InGaAl4Sb6 (space group P3m1), neutral In-on-Sb antisite (site 1 of 6), 36-atom cell
functional: DFT-PBE
mean outward shift of the defect site's first shell of neighbours: -0.021 Å
largest shift of a host atom: 0.059 Å

Ba2Ag2CS (space group P-6m2, no. 187), neutral V_Ba defect, cell size N_atoms = 24
functional: DFT-PBEsol
mean outward shift of the defect site's first shell of neighbours: -0.322 Å
largest shift of a host atom: 0.794 Å

Si5C3Ge2 (space group P3m1, no. 156), neutral Si_C defect (site 1 of 3), cell size N_atoms = 30
functional: DFT-PBE
mean outward shift of the defect site's first shell of neighbours: 0.304 Å
largest shift of a host atom: 0.342 Å

Cd5HgS6 (space group P3m1), neutral Hg-on-Cd antisite (site 4 of 5), 36-atom cell
functional: DFT (r2SCAN)
mean outward shift of the defect site's first shell of neighbours: 0.021 Å
largest shift of a host atom: 0.029 Å

CaCl2-type vanadium(IV) oxide (space group Pnnm, no. 58), neutral v_V defect, cell size N_atoms = 24
functional: DFT-PBE
mean outward shift of the defect site's first shell of neighbours: 0.123 Å
largest shift of a host atom: 0.315 Å

Co3NiSi8 (space group Cmmm), neutral Si vacancy (next to 3 Co and 1 Ni), 24-atom cell
functional: DFT-PBEsol
mean outward shift of the defect site's first shell of neighbours: 0.001 Å
largest shift of a host atom: 0.025 Å

Ga7P4As2Sb (space group P1), neutral Ga vacancy (next to 1 As, 1 P and 2 Sb), 28-atom cell
functional: DFT-PBEsol
mean outward shift of the defect site's first shell of neighbours: -0.361 Å
largest shift of a host atom: 0.636 Å

BaZrO3 (space group Cmmm), neutral Ba-on-Zr antisite, under +0.8% of biaxial strain in the (110) plane, 30-atom cell
functional: DFT-PBE
mean outward shift of the defect site's first shell of neighbours: 0.233 Å
largest shift of a host atom: 1.425 Å

CdHg2SeTe2 (space group P3m1, no. 156), neutral V_Cd defect, cell size N_atoms = 24
functional: DFT (r2SCAN)
mean outward shift of the defect site's first shell of neighbours: -0.117 Å
largest shift of a host atom: 0.291 Å

YLuCl6 (space group P-6, no. 174), neutral V_Cl defect (next to 8 Cl, 2 Lu and 1 Y), cell size N_atoms = 24
functional: DFT (r2SCAN)
mean outward shift of the defect site's first shell of neighbours: -0.018 Å
largest shift of a host atom: 0.356 Å

wurtzite aluminium nitride, neutral V_N defect, cell size N_atoms = 48
functional: DFT (r2SCAN)
mean outward shift of the defect site's first shell of neighbours: -0.013 Å
largest shift of a host atom: 0.088 Å

ordered PbMo0.5W0.5O4 (space group I-4, no. 82), neutral V_Pb defect (site 1 of 2), cell size N_atoms = 24
functional: DFT-PBEsol
mean outward shift of the defect site's first shell of neighbours: 0.212 Å
largest shift of a host atom: 0.587 Å

TiMoSe2Te2 (space group P3m1), neutral Ti vacancy, 24-atom cell
functional: rev-vdW-DF2
mean outward shift of the defect site's first shell of neighbours: 0.049 Å
largest shift of a host atom: 0.142 Å

NbWMoSi6 (space group Fmm2, no. 42), neutral V_Si defect (next to 1 Mo, 3 Nb, 5 Si and 1 W), cell size N_atoms = 27
functional: DFT-PBEsol
mean outward shift of the defect site's first shell of neighbours: 0.010 Å
largest shift of a host atom: 0.072 Å

Ca2Pt3O8 (space group R-3m, no. 166), neutral V_Ca defect, cell size N_atoms = 26
functional: DFT-PBE
mean outward shift of the defect site's first shell of neighbours: 0.102 Å
largest shift of a host atom: 0.157 Å

HfWO5 (space group Pm), neutral O vacancy (site 3 of 5), 28-atom cell
functional: DFT-PBEsol
mean outward shift of the defect site's first shell of neighbours: 0.256 Å
largest shift of a host atom: 0.915 Å

ordered In0.5Al1.5O3 (space group Cm, no. 8), neutral V_O defect (next to 3 Al), cell size N_atoms = 30
functional: DFT-PBEsol
mean outward shift of the defect site's first shell of neighbours: -0.077 Å
largest shift of a host atom: 0.150 Å

ZrAlB4 (space group Pmmm, no. 47), neutral Al_Zr defect, cell size N_atoms = 24
functional: DFT-PBE
mean outward shift of the defect site's first shell of neighbours: -0.046 Å
largest shift of a host atom: 0.057 Å

In2GaAlP4 (space group R3m), neutral Ga-on-In antisite (site 2 of 2), 32-atom cell
functional: DFT (r2SCAN)
mean outward shift of the defect site's first shell of neighbours: -0.129 Å
largest shift of a host atom: 0.149 Å

β-trilithium antimonide, neutral V_Li defect (next to 8 Li), cell size N_atoms = 32
functional: DFT-PBEsol
mean outward shift of the defect site's first shell of neighbours: -0.147 Å
largest shift of a host atom: 0.147 Å

Al2Ir (space group P4/mmm, no. 123), neutral V_Ir defect, cell size N_atoms = 24
functional: DFT-PBE
mean outward shift of the defect site's first shell of neighbours: -0.028 Å
largest shift of a host atom: 0.094 Å

Ti3Co3GeSi2 (space group P31m, no. 157), neutral V_Si defect, cell size N_atoms = 27
functional: DFT-PBE
mean outward shift of the defect site's first shell of neighbours: -0.110 Å
largest shift of a host atom: 0.216 Å

ordered MoVSe0.5Te3.5 (space group P3m1, no. 156), neutral v_Mo defect (site 1 of 2), cell size N_atoms = 36
functional: r2SCAN+rVV10
mean outward shift of the defect site's first shell of neighbours: -0.084 Å
largest shift of a host atom: 0.093 Å

KSbP2S7 (space group C2, no. 5), neutral Sb_S defect (site 1 of 4), cell size N_atoms = 33
functional: DFT-PBE
mean outward shift of the defect site's first shell of neighbours: 0.015 Å
largest shift of a host atom: 0.446 Å

laitakarite (Bi4Se3) (space group R-3m, no. 166), neutral V_Bi defect (next to 6 Se), cell size N_atoms = 28
functional: PBE+D3(BJ)
mean outward shift of the defect site's first shell of neighbours: 0.059 Å
largest shift of a host atom: 0.309 Å

ScHf2C3 (space group P-3m1, no. 164), neutral V_Hf defect, cell size N_atoms = 24
functional: DFT-PBEsol
mean outward shift of the defect site's first shell of neighbours: 0.097 Å
largest shift of a host atom: 0.104 Å

Sb4S3Te3 (space group P-1), neutral Sb vacancy (site 2 of 2), 30-atom cell
functional: DFT (LDA)
mean outward shift of the defect site's first shell of neighbours: 0.008 Å
largest shift of a host atom: 0.256 Å

ordered Hf0.75Zr0.25NbN2 (space group P-6m2, no. 187), neutral Hf_Nb defect (site 2 of 2), cell size N_atoms = 32
functional: DFT (r2SCAN)
mean outward shift of the defect site's first shell of neighbours: 0.023 Å
largest shift of a host atom: 0.023 Å

ordered W0.5Mo0.5S1.25Se0.75 (space group P3m1, no. 156), neutral V_W defect (site 1 of 2), cell size N_atoms = 36
functional: r2SCAN+D3(BJ)
mean outward shift of the defect site's first shell of neighbours: 0.080 Å
largest shift of a host atom: 0.154 Å

NbVN2 (space group Pmm2, no. 25), neutral vanadium-on-niobium antisite defect, cell size N_atoms = 32
functional: DFT-PBEsol
mean outward shift of the defect site's first shell of neighbours: -0.044 Å
largest shift of a host atom: 0.050 Å

chalcopyrite AgInSe2 (space group I-42d), neutral In vacancy, 32-atom cell
functional: DFT-PBEsol
mean outward shift of the defect site's first shell of neighbours: -0.223 Å
largest shift of a host atom: 0.227 Å

sillimanite (Al2SiO5), neutral V_Al defect (4-fold site), cell size N_atoms = 32
functional: DFT (r2SCAN)
mean outward shift of the defect site's first shell of neighbours: 0.107 Å
largest shift of a host atom: 0.268 Å